{"compound": "HgSnSTe", "space_group": "Pmm2", "system": "on the lattice of PbHgSTe", "method": "r2SCAN meta-GGA", "electronic density of states near the Fermi level (within about 0.2 eV) [states/eV per atom]": 0.123}
{"compound": "Rh3Co7", "space_group": "P3m1", "method": "DFT (PBEsol)", "electronic density of states near the Fermi level (within about 0.2 eV) [states/eV per atom]": 1.066, "spin polarisation of the electronic states near the Fermi level [%]": -21.44, "largest local magnetic moment (spin contribution) [μB]": 1.745}
{"compound": "TiNbRu4IrAl3", "space_group": "Amm2", "system": "-2.25% biaxial strain in the (100) plane, other dimensions held", "method": "r2SCAN meta-GGA", "remark": "doubtful", "electronic density of states near the Fermi level (within about 0.2 eV) [states/eV per atom]": 0.345}
{"compound": "ordered Hf0.75Zr0.25N", "space_group": "Pm-3m", "method": "DFT (PBE)", "electronic density of states near the Fermi level (within about 0.2 eV) [states/eV per atom]": 0.320}
{"compound": "InCdTeSe", "space_group": "P4/mmm", "method": "PBE+rVV10L", "electronic density of states near the Fermi level (within about 0.2 eV) [states/eV per atom]": 0.220, "Fermi velocity averaged over the Fermi surface [10⁵ m/s]": 11.50}
{"compound": "CuInSSe", "space_group": "P3m1", "method": "PBE+D3(BJ)", "electronic density of states near the Fermi level (within about 0.2 eV) [states/eV per atom]": 0.177, "Fermi velocity averaged over the Fermi surface [10⁵ m/s]": 2.665}
{"compound": "SiIn", "space_group": "P63mc", "method": "r2SCAN meta-GGA", "electronic density of states near the Fermi level (within about 0.2 eV) [states/eV per atom]": 0.498, "Fermi velocity averaged over the Fermi surface [10⁵ m/s]": 7.303}
{"compound": "V5C2N3", "space_group": "R-3m", "system": "at 8 GPa", "method": "DFT (PBEsol)", "electronic density of states near the Fermi level (within about 0.2 eV) [states/eV per atom]": 0.610}